At the r²SCAN level, Rb2RhCl2F4 (space group I4/mmm, No. 139) shows a computed bandgap of 0.43 eV. According to HSE, vanadyl hydroxide (space group C2/c, No. 15) has a computed bandgap of 3.06 eV. According to HSE, Pa6PS5 (space group C2/m, No. 12) has a computed bandgap of 0.00 eV. At the HSE level, AgBiPtS3 (space group P212121) shows a computed bandgap of 1.49 eV. According to HSE, Ti2O2F3 (space group Cc, No. 9) has a computed bandgap of 1.52 eV. At the HSE level, the hafnium aluminum carbide Hf3Al4C6 (space group R-3m, No. 166) shows a computed bandgap of 0.00 eV. According to HSE, RbEu(SeO4)2 (space group C2/m, No. 12) has a computed bandgap of 3.47 eV. At the r²SCAN level, the Zr-Fe-Ru compound Zr4Fe3Ru (space group P4/mmm, No. 123) shows a computed bandgap of 0.00 eV.